Simulation summary

| Formula | Space group | System | Functional | Remark | Result |
|---|---|---|---|---|---|
| ordered Mg$_{0.5}$Cd$_{0.5}$S$_{0.5}$Se$_{0.5}$ | P3m1 | neutral H$_{\mathrm{i}}$ center, supercell size: 48 atoms, reference: pure elements | r2SCAN | - | formation energy E$_{f}$ 2.16 eV |
| LiSrBi | Pnma | (100) surface, 8.1 Å film | HSEsol | doubtful: the cells may differ in a second way, such as a distortion that only some of them made, so their differences needn't come from the stated change | computed direct gap E$_{g}$,dir 0.868 eV |